Calculated properties

1. surface step Ru(acac)3* → Ru(CH3C(O)CHC(CH2)O)(acac)2* + H* on a slab of Ru(0001) carrying 5.7 preadsorbed CO per nm², 1.59 nm² cell, acac: acetylacetonate: optB88-vdW//rev-vdW-DF2 (remark: the same calculation in rev-vdW-DF2 missed its lab check on clean surfaces' barriers) forward barrier E_a,fwd, referenced to the adsorbed reactant 0.34 eV, ΔE_TS relative to the clean surface (gas-phase reference for both) 0.24 eV
2. hexagonal gallium(III) nitride, Mn–Ge complex (Mn_Ga–Ge_Ga), most stable geometry for each charge state: DFT (r2SCAN) (remark: not checked against measurements) P_min (q = 0), lowest principal value of the elastic dipole tensor P_ij (P > 0 for expansion) 2.9 eV, median of the three elastic dipole tensor eigenvalues for the defect with charge 0 (positive when the crystal tends to expand) 2.9 eV, P_1 in the 0 charge state (elastic dipole principal values ordered P_1 ≥ P_2 ≥ P_3, positive for dilatation of the crystal) 4.1 eV
3. aminated monoclinic HfO2(001), with 3.8 bridging NH2 and 3.8 bridging OH per nm², N atom (bonded to 2 C and Hf, and to Hf of the surface) of intact adsorbed Hf(NMe2)4, coverage 0.95 per nm²: HSE06 ΔSCF on r2SCAN+rVV10 geometries (remark: not checked against measurements; the surface is metastable, as it has a lower form; at best metastable, as a reacted form is lower) ΔE_B(N 1s) vs. N bonded to 2 C and 1 Hf in Hf(NMe2)4(g) -1.11 eV
4. amorphous InGaZnO4 with 6.9 OH per nm², band of the bend of OH bonded to Ga and In (mixed with the bend of OH bonded to two Zn; the 3rd highest in wavenumber of 4 such; one mode per cell) at the reacting site before the step O-H* + MoO2Cl2 → O-MoO2Cl* + HCl, 1.2 nm² cell: r2SCAN+rVV10 (remark: such values missed their lab check in r2SCAN+rVV10; one small patch, and a learned potential made the glass) harmonic frequency 800 cm⁻¹, ω_harm (D in place of H) 589 cm⁻¹
5. beta-Si3N4 [P63/m], Ce on Si's site: hybrid DFT (HSE06) (remark: less sure for a partly filled d or f shell; a charge may not be stable; the carriers may be the host's own; the host's gap may be too narrow; not checked against measurements) charge-state transition level (2-/3-) referenced to the VBM 5.67 eV, charge-state transition level (2-/3-) under the CBM 0.10 eV
6. gaseous GeF2I2, name: difluorodiiodogermane: G0W0@ωB97X-D3(BJ)//ωB97X-D3(BJ) (remark: not checked against measurements) E_B of occupied level 10 (numbered from the HOMO, degenerate levels grouped) 22.1 eV, E_B of occupied level 11 (numbered from the HOMO, degenerate levels grouped) 22.9 eV, E_B of occupied level 12 (numbered from the HOMO, degenerate levels grouped) 36.6 eV
7. oxygen-vacancy–nitrogen complex near the amorphous SiO2/amorphous InGaZnO4 interface (model no. 2), 0.5 Å from interface 2 on the amorphous SiO2 side: hybrid DFT (HSE06) (remark: one site in one model; includes a wider rearrangement of the stack; an unsure charge correction; this method missed its lab check) ε(+4/+3) − E_VBM, a-InGaZnO4 0.91 eV
8. ordered Hf0.5Zr0.5O2 [Pc], vacancy–W complex (V_Hf–W_Hf), polar orthorhombic phase, Hf and Zr in alternate (001) planes, charge -3, spin 1/2, about C1 symmetry, nucleus: Hf with 7 O at 2.07 to 2.21 Å, 3.75 Å from the atom with the most spin: hybrid DFT (HSE06) (remark: hardly checked against measurements for such a metal; the isotropic part lacks core polarization) hafnium-177 hyperfine interaction tensor eigenvalue closest to zero 2.39 MHz, ¹⁷⁷Hf A-tensor eigenvalue of intermediate magnitude 2.49 MHz, largest-magnitude principal value of the ¹⁷⁷Hf hyperfine tensor 3.30 MHz